Simulation summary

Formula; Space group; System; Theory; Remark; A_iso(²⁹Si) [MHz]; Anisotropic ²⁹Si hyperfine constant b (A∥ = a + 2b) [MHz]
4H-SiC; P63mc; Ge–H complex (Ge_Si–H_i), 4H polytype, charge 0, spin 1/2, on the quasi-cubic site of Si, about Cs symmetry, nucleus: Si with 4 C at 1.88 to 1.89 Å, 3.95 Å from the atom with the most spin; PBEsol on HSE06 geometries; "this charge is never the stable one; the isotropic part lacks core polarization"; -25.5; -3.68
β-Si3N4; P63/m; interstitial N, charge 0, spin 1/2, about Cs symmetry, nucleus: Si with 4 N at 1.70 to 1.71 Å, 2.81 Å from the atom with the most spin; DD-PBE0 on HSE06 geometries; the isotropic part lacks core polarization; 18.3; 0.29
diamond cubic Si; Fd-3m; Tc on Si's site, charge +1, spin 1, about Td symmetry, nucleus: Si with 4 Si at 2.35 to 2.37 Å, 3.89 Å from the atom with the most spin, mean of 12 alike; r2SCAN on HSE06 geometries; "not fully relaxed; the isotropic part lacks core polarization"; -11.6; -1.62
α-quartz SiO2; P3221; Ir on Si's site, charge -3, spin 1, about C1 symmetry, nucleus: Si with 3 O at 1.66 to 1.68 Å and 1 Ir at 2.23 Å, 2.23 Å from the atom with the most spin; hybrid DFT (HSE06); "the ground state is unsure; the isotropic part lacks core polarization"; 24.0; -1.12